{"formula": "an intermediate of the gas-phase ligand exchange Hf(N(CH3)2)3Cp + AlCl3 → Hf(N(CH3)2)2CpCl + Al(N(CH3)2)Cl2", "case": "singlet, with both the old and the new bonds, off the path", "xc": "ωB97X-D3(BJ)", "Al-N distance (bond that the reaction forms) [Å]": 1.89, "Al-N Mayer bond order (bond that the reaction forms)": 0.75}